When Sr2Pt6BAs [I4mm] is calculated with r2SCAN, the minimum Pt–B interatomic distance is 2.07 Å, the minimum Pt–As interatomic distance is 2.33 Å and the minimum Sr–Pt interatomic distance is 2.98 Å.
We ran r²SCAN+rVV10 on GaCrTe3 [P21/m] and found that its minimum Ga–Te interatomic distance is 2.56 Å and its minimum Cr–Te interatomic distance is 2.74 Å.
When Cs2LiMoBr6 [Fm-3m] is calculated with r²SCAN+U+rVV10, the minimum Mo–Br interatomic distance is 2.62 Å, the minimum Li–Br interatomic distance is 2.73 Å and the minimum Cs–Br interatomic distance is 3.79 Å.
We ran r²SCAN+rVV10 on RbLaVS4 [P-1] and found that its minimum V–S interatomic distance is 2.17 Å, its minimum La–S interatomic distance is 2.93 Å and its minimum Rb–S interatomic distance is 3.34 Å.
We ran r2SCAN on Sc8C3P2 [C2/m] and found that its minimum Sc–C interatomic distance is 2.24 Å and its minimum Sc–P interatomic distance is 2.62 Å.
We ran r²SCAN+U on Li3BiMnO6 [C2] and found that its minimum Mn–O interatomic distance is 1.90 Å, its minimum Li–O interatomic distance is 1.95 Å and its minimum Bi–O interatomic distance is 2.10 Å.
When KCN4HO5 [Cc] is calculated with r2SCAN, the minimum N–H interatomic distance is 1.02 Å, the minimum C–O interatomic distance is 1.22 Å, the minimum N–O interatomic distance is 1.22 Å, the distance between nearest nitrogen atoms is 1.33 Å and the minimum K–O interatomic distance is 2.75 Å.
When LiYAc2S5 [Cmc21] is calculated with r2SCAN, the minimum Li–S interatomic distance is 2.35 Å, the minimum Y–S interatomic distance is 2.64 Å and the minimum Ac–S interatomic distance is 2.98 Å.
When Sr2PdIn2 [C2/m] is calculated with r2SCAN, the minimum Pd–In interatomic distance is 2.73 Å and the minimum Sr–Pd interatomic distance is 3.35 Å.
We ran r²SCAN+rVV10 on BiPaCl2F6 [Pmmn] and found that its minimum Pa–F interatomic distance is 2.08 Å, its minimum Bi–F interatomic distance is 2.31 Å and its minimum Bi–Cl interatomic distance is 2.49 Å.
When KAg2Be2F7 [R32] is calculated with r2SCAN, the minimum Be–F interatomic distance is 1.53 Å, the minimum Ag–F interatomic distance is 2.47 Å and the minimum K–F interatomic distance is 2.62 Å.
When CuScS2 [Pnma] is calculated with r2SCAN, the minimum Cu–S interatomic distance is 2.26 Å and the minimum Sc–S interatomic distance is 2.52 Å.
We ran r2SCAN on Y5Pd2Te [I4/mcm] and found that its minimum Y–Pd interatomic distance is 2.97 Å and its minimum Y–Te interatomic distance is 3.32 Å.
When LaRhO3 [Imma] is calculated with r2SCAN, the minimum Rh–O interatomic distance is 2.04 Å and the minimum La–O interatomic distance is 2.36 Å.
When Er3Ni6Si2 [Im-3m] is calculated with r2SCAN, the minimum Ni–Si interatomic distance is 2.38 Å and the minimum Er–Ni interatomic distance is 2.77 Å.
We ran r2SCAN on FeCo6Si3 [P21/m] and found that its minimum Co–Si interatomic distance is 2.33 Å, its minimum Fe–Co interatomic distance is 2.40 Å and its distance between nearest cobalt atoms is 2.41 Å.